O1-NiO2 (P-3m1), As substituting for O, 1 in 18 by HLE16 -> reflectance at 589 nm 51.02 %, refractive index at 589 nm 3.647, extinction coefficient at 589 nm 2.861, refractive index at 193 nm 0.783, extinction coefficient at 193 nm 1.645
ZrNH (P4/nmm) by DFT (PBEsol) -> reflectance at 589 nm 33.38 %, refractive index at 589 nm 3.688, extinction coefficient at 589 nm 0.411, refractive index at 193 nm 2.228, extinction coefficient at 193 nm 1.907